Crystal; Space group; System; Method; Remark; Result
PbTiO3; Pm-3m; at 5 GPa; rev-vdW-DF2; doubtful; mean electron mass 0.65 electron masses
NbSn2O6; P-3m1; -; PBE+U; -; computed band gap 0.0 eV
BN; -; sheet, +2.4% uniaxial strain along a shortest lattice vector; Tersoff (force field); without LO-TO splitting; top optical phonon 1645 cm⁻¹
Al8Te4Se3S; P3m1; -; PBE+D3(BJ); -; energy of formation -0.5 eV per atom
In3AlGaAs5; Cm; -1% uniaxial strain along [010]; DFT-PBEsol; -; volume 26 Å³ per atom
Hf3SiO8; P2/m; at 3 GPa; PET-MAD-S 1.6+D3(BJ) (machine-learned potential); -; volume 11 Å³ per atom
TiS; P-6m2; -2% uniaxial strain along [0001]; DFT-PBEsol; -; mean transverse strain 0.610 %
YIn2AlO6; R3; +0.8% uniaxial strain along [0001]; AM05; -; volume 12 Å³ per atom
Sn2Ge2SSe3; Pm; +0.8% biaxial strain in the (001) plane; PBE0; -; computed smallest direct gap 1.943 eV
3R-MoSSe; R3m; -; PBE+D3(BJ); -; energy of formation -0.8 eV per atom
HgBr; Fm-3m; -; PET-OMAD-S (machine-learned potential); doubtful: it includes the strain energy of another functional's geometry; energy relative to the I4/mmm structure 238.0 meV/atom
InGaAl2O6; Cm; +3% biaxial strain in the (010) plane; DFT-PBEsol; -; "energy relative to the unstrained cell 19.19 meV/atom; mean in-plane stress, positive in tension 9.450 GPa"
HfS3; P21/m; +1.5% biaxial strain in the (001) plane; PBE+D3(BJ); -; "longest distance from S to its first shell of neighbours 2.710 Å; strain normal to the (001) plane -0.846 %"
Na9Sn4; Cmcm; -; r2SCAN+rVV10; -; energy of formation -0.2 eV per atom
FeNiB2; Pmn21; -2% biaxial strain in the (001) plane; DFT (LDA); doubtful; density of states within about 0.2 eV of the Fermi level 0.245 states/eV per atom
Sc5RuN6; P-3m1; -; DFT-PBE; -; energy of formation -1.5 eV per atom
Sc2In2Al3N7; R3m; -1% biaxial strain in the (0001) plane; DFT-r2SCAN; -; mean electron mass 0.58 electron masses
BiIn3Se3Te3; -; sheet; HSE06@PBE; -; computed smallest direct gap 1.073 eV
Pd4GeSi; P-6m2; at 4.5 GPa; DFT-PBE; -; "lattice constant a 4.232 Å; lattice constant c 5.607 Å; density 10.05 g/cm³; mean distance to the nearest neighbour 2.551 Å; shortest distance from Si to its first shell of neighbours 2.444 Å; longest distance from Si to its first shell of neighbours 2.444 Å"
ScNbH2; Pmmm; +1.6% uniaxial strain along [100]; DFT-PBE; without LO-TO splitting; top optical phonon 1389 cm⁻¹
PtIr7Ge7Si; Cm; -; DFT-PBE; doubtful: it includes the strain energy of another functional's geometry; energy of formation -0.3 eV per atom
ScAl2BN4; Pm; -; DFT-HSE06; -; computed band gap 3.5 eV
InGa3Al2N6; P3m1; +2.25% biaxial strain in the (0001) plane, other dimensions held; PBE+D4; -; mean electron mass 0.16 electron masses
LiYS2; R-3m; on the lattice of LiScS2; RPBE; -; computed band gap 1.5 eV
SnSi5; P3m1; -; DFT (LDA); -; bulk modulus 83 GPa
ScAlO3 perovskite; -; +1.2% biaxial strain in the (001) plane; DFT-PBE; -; "lowest optical phonon at the zone centre (negative if imaginary) 140.1 cm⁻¹; mean electronic relative permittivity 4.458; long-wavelength refractive index (mean over directions) 2.111"
Cd2As2O7; Fd-3m; -; MACE-MPA-0 (machine-learned potential); -; lowest optical phonon at the zone centre (negative if imaginary) 85.95 cm⁻¹
Cd5ZnO6; P2/m; -; revTPSS; doubtful; density of states within about 0.4 eV of the Fermi level 0.042 states/eV per atom
GeSi7C8; Pm; -; DFT-r2SCAN; without LO-TO splitting; top optical phonon 915 cm⁻¹
TiW; Pm-3m; +0.5% biaxial strain in the (001) plane; EAM (force field); -; lowest optical phonon at the zone centre (negative if imaginary) 247.2 cm⁻¹
In6PSb5; Pm; -; DFT-PBEsol; -; volume 33 Å³ per atom
CaZrC4; P2/m; P-1 order with 67% unlike pairs; DFT (LDA); doubtful: it includes the strain energy of another functional's geometry; energy of formation 0.1 eV per atom